{"compound": "ordered Hf0.5Zr0.5O2", "space_group": "No. 7", "system": "O_i–O_i complex, polar orthorhombic phase, Hf and Zr in alternate (001) planes, charge 0, at a 3-fold site of O, C1 symmetry, atom: the other of the defect's two O, with 1 O, 2 Zr and 1 Hf as neighbours", "method": "DFT (r2SCAN)", "remark": "the structure may be metastable in r2SCAN", "on-site IFC along the stiffest principal axis (rest of the lattice fixed) [eV/Å²]": 28.7, "intermediate principal value of the onsite force-constant tensor Φii (all other atoms clamped) [eV/Å²]": 17.2, "smallest eigenvalue of the on-site force-constant matrix with all other atoms held fixed [eV/Å²]": 5.25}
{"compound": "GaN", "system": "Be_i–P_N complex, charge +2, Cs symmetry, atom: the defect's Be, with 3 N and 6 Ga as neighbours", "method": "DFT (r2SCAN)", "on-site IFC along the stiffest principal axis (rest of the lattice fixed) [eV/Å²]": 16.0, "intermediate principal value of the onsite force-constant tensor Φii (all other atoms clamped) [eV/Å²]": 15.3, "smallest eigenvalue of the on-site force-constant matrix with all other atoms held fixed [eV/Å²]": 6.69}
{"compound": "4H-SiC", "system": "C_i–Al_Si complex, 4H polytype, charge +3, Cs symmetry, atom: the defect's Al, with 5 C and 2 Si as neighbours", "method": "DFT (r2SCAN)", "remark": "further local modes may be missing", "on-site IFC along the stiffest principal axis (rest of the lattice fixed) [eV/Å²]": 33.2, "intermediate principal value of the onsite force-constant tensor Φii (all other atoms clamped) [eV/Å²]": 20.6, "smallest eigenvalue of the on-site force-constant matrix with all other atoms held fixed [eV/Å²]": 10.7}
{"compound": "BN", "space_group": "No. 216", "system": "C_B–C_B complex, charge 0, C2v symmetry, atom: one of the defect's two C, with 3 N and 1 C as neighbours", "method": "DFT (r2SCAN)", "on-site IFC along the stiffest principal axis (rest of the lattice fixed) [eV/Å²]": 49.0, "intermediate principal value of the onsite force-constant tensor Φii (all other atoms clamped) [eV/Å²]": 48.0, "smallest eigenvalue of the on-site force-constant matrix with all other atoms held fixed [eV/Å²]": 28.9}
{"compound": "monoclinic HfO2", "space_group": "No. 14", "system": "Li_Hf, charge -1, C1 symmetry, atom: the defect's Li, with 5 O as neighbours", "method": "DFT (r2SCAN)", "on-site IFC along the stiffest principal axis (rest of the lattice fixed) [eV/Å²]": 4.40, "intermediate principal value of the onsite force-constant tensor Φii (all other atoms clamped) [eV/Å²]": 2.74, "smallest eigenvalue of the on-site force-constant matrix with all other atoms held fixed [eV/Å²]": 1.71}
{"compound": "AlN", "system": "O_N–Be_Al complex, charge 0, Cs symmetry, atom: the defect's Be, with 3 N as neighbours", "method": "DFT (r2SCAN)", "on-site IFC along the stiffest principal axis (rest of the lattice fixed) [eV/Å²]": 14.2, "intermediate principal value of the onsite force-constant tensor Φii (all other atoms clamped) [eV/Å²]": 13.7, "smallest eigenvalue of the on-site force-constant matrix with all other atoms held fixed [eV/Å²]": 7.61}
{"compound": "monoclinic ZrO2", "space_group": "P21/c", "system": "C on O's site next to Ca on Zr's site, charge -2, at a 3-fold site of O, C1 symmetry, atom: the defect's C, with 1 O and 3 Zr as neighbours", "method": "DFT (r2SCAN)", "on-site IFC along the stiffest principal axis (rest of the lattice fixed) [eV/Å²]": 23.2, "intermediate principal value of the onsite force-constant tensor Φii (all other atoms clamped) [eV/Å²]": 9.22, "smallest eigenvalue of the on-site force-constant matrix with all other atoms held fixed [eV/Å²]": 8.80}